DFT results

crystal; system; method; remark; result
amorphous Ga-Zn mixed oxide with a molar Ga-to-Zn ratio of 5:1; Ga atom (bonded to 5 O at 1.89 to 2.01 Å), quenched structure 6, no defects; r2SCAN; "such values missed their lab check; a learned potential made the glass"; "quadrupole coupling C_Q of ⁷¹Ga 12.9 MHz; field-gradient asymmetry η 0.70"
amorphous In-Ga oxide (In:Ga = 1:5); "Ga atom (bonded to 5 O; 3.54 Å from the defect) at an O vacancy (charge +2; the missing O was bonded to 1 In and 2 Ga; nearest metals In at 2.3 Å, Ga at 2.5 Å, Ga at 2.9 Å, Ga at 3.1 Å and Ga at 3.3 Å)"; LAK on r2SCAN geometries; "such values missed their lab check; a learned potential made the glass; includes a lasting rearrangement of the glass"; quadrupole coupling C_Q of ⁷¹Ga 7.1 MHz
amorphous Ga-Zn mixed oxide with a molar Ga-to-Zn ratio of 2:1; Ga atom (bonded to 4 O at 1.83 to 1.87 Å) (the lower in coupling of 2 such), quenched structure 5, no defects; r2SCAN; "such values missed their lab check; a learned potential made the glass"; "quadrupole coupling C_Q of ⁷¹Ga -12.8 MHz; field-gradient asymmetry η 0.66"
a-In–Ga–Zn–O with cation ratio In:Ga:Zn = 1:4:1; "Ga atom (bonded to 4 O; 2.97 Å from the defect) at an O vacancy (charge +2; the missing O was bonded to 2 Ga and 1 Zn; nearest metals Zn at 2.0 Å, Ga at 2.4 Å, Ga at 3.0 Å, Zn at 3.5 Å and In at 3.6 Å)"; LAK on r2SCAN geometries; "such values missed their lab check; a learned potential made the glass; the sign means little, as η is near 1"; quadrupole coupling C_Q of ⁷¹Ga 19.8 MHz